Calculated properties

According to LDA, a neutral Br vacancy (site 1 of 2) in Cs2NbSBr5 (I4mm) (36-atom cell, from the pure elements) (remark: doubtful: it includes the strain energy of another functional's geometry) has an E_f of 2.0 eV.

According to PBEsol, V_Bi× in tetragonal Bi₂AuY (P4/mmm, no. 123) (relative to the pure elements, supercell of 32 atoms) has an E_f of 0.5 eV.

At the r2SCAN level, Si_Al (next to 3 As and 1 Sb) in monoclinic Al₃In₄As₄Sb₃ (Cm, no. 8) (1 out of 9) (remark: doubtful: the k-mesh, or the interpolation on it, may be too coarse) shows a doped-site bond distance d_avg, averaged over the 4 nearest neighbours of 2.599 angstrom.

At the r2SCAN level, Ta substituting for Cd in CdO (Fm-3m) (1 in 16) shows an a-axis length of 4.750 angstrom, a doped-site bond distance d_avg, averaged over the 6 nearest neighbours of 2.020 angstrom and a ΔV/V (per-atom volumes) of 2.865 %.

At the vdW-DF2 level, the (11-20) surface of Cd4ZnSTe4 (R3m) (4.4 Å film) shows a conduction band minimum below the vacuum level of 4.0 eV.

At the HSE06 level, Zn substituting for Al (site 1 of 2) in InAl3As2Sb2 (Cmm2) (1 in 12) shows a calculated widest band gap in the vicinity of the Fermi level of 1.074 eV and a calculated highest occupied to lowest unoccupied eigenvalue gap of 0.000 eV.

At the r2SCAN+SOC level, orthorhombic SnAu₂Ca₅ (Fmmm, no. 69) shows a N(E) within ~0.4 eV of E_F of 0.607 states/eV per atom.

At the r2SCAN level, tetragonal TaKN₂ (I4̄2d, no. 122) (remark: doubtful) shows a CBM effective mass of 0.61 m0.

According to PBEsol, monoclinic Pb₃Si₃C₄Ge₂ (Cm, no. 8) has a formation energy of 0.7 eV atom⁻¹.

At the PBEsol level, the tetragonal ZnAgSrSi₂(100) surface (I4̄m2, no. 119) (4.3 Å thick) shows a surface formation energy of 1.0 J m-2.

According to r2SCAN, tetragonal Rh₃IrBa₄Sb₄F₄ (I4̄2m, no. 121) has a cell volume per atom of 23 A^3/atom.

At the WC level, the monoclinic PtIrGe₂(010) surface (P2₁/m, no. 11) (5.5 Å thick) (remark: doubtful) shows a N(E) within ~0.2 eV of E_F of 0.503 states/eV per atom.